Simulation summary

HSE06@PBE predicts that InGaAl2N4 in P-42m has a calculated Eg (direct) of 3.104 eV.